Task: estimate the HSE06 result for C$_8$HN$_4$O$_2$Rb (space group P2$_1$/c).
Answer: calculated smallest direct gap 2.38 eV and calculated band gap with SOC 2.21 eV

Q: What does r2SCAN+rVV10 give for CoSbSe$_3$ (space group Pnma)?
A: The calculated smallest direct gap is 0.69 eV and the calculated band gap with SOC is 0.32 eV.